Calculated properties

Crystal  Space group  Case  Functional  Result
fluorite-type cobalt disilicide  Fm-3m, #225  Si-site Ni, substituted fraction x = 1/32  HSE03  density of electronic states g(E) within roughly 0.4 eV on either side of the Fermi level 0.320 states/eV per atom
Bi2SSeI2  Pm  sheet, 3 layers  LDA  average electron effective mass 0.22 m₀